Simulation summary

formula	system	method	remark	reverse activation energy from the adsorbed products [eV]
hydroxylated rutile SnO2(110), with 4.7 terminal OH and 4.7 bridging OH per nm²	reaction O-ZnEt* + H2O → O-Zn(OH)* + C2H6 (co-reactant's ligand exchange; following O-H* + ZnEt2 → O-ZnEt* + C2H6; the grafted Zn is bonded to one O and one OH of the surface), 1.29 nm² cell	r2SCAN+rVV10	this method missed its lab check on barriers; a lower path may exist; other bonds change too; sensitive to the slab's thickness	1.58